DFT results

r²SCAN gives WTiSi4 [Cmmm] an average volume per atom of 14 Å³ per atom.
GGA-PBEsol predicts that ZnHgSSe [Pmm2] (+3% biaxial strain in the (001) plane) has an average volume per atom of 24 Å³ per atom.
DFT-LDA gives Cr2CuAgSe4 [Cm] (+3% equibiaxial strain in (001), other strain components zero) a magnetic moment per atom of 0.8 μB per atom.
GGA-PBE predicts that RuIrSi4 [R-3m] (+1% biaxial strain in the (0001) plane) has a cell parameter a of 4.071 Å, a c-axis length of 19.43 Å, a ρ_calc of 7.246 g/cm^3, an avg. NN distance rNN of 2.461 Å, a minimum distance from Si to its nearest neighbors of 2.451 Å and a maximum first-shell bond length around silicon of 2.495 Å.
GGA-PBE predicts that SrPbNd4O8 [Amm2] has an effective mass of electrons of 4.30 mₑ.
DFT-LDA predicts that YGe2TaO8 [I-4m2] (remark: doubtful: it includes the strain energy of another functional's geometry) has an E_f of -2.7 eV per atom.
SevenNet-0+D3(BJ) (machine-learned potential) predicts that Zr2SrPbO6 [Cmmm] (remark: without LO-TO splitting) has a highest optical phonon frequency at Γ of 751 1/cm.
PBE0@PBE gives PbFCl-type CaFCl a calculated band gap of 8.2 eV.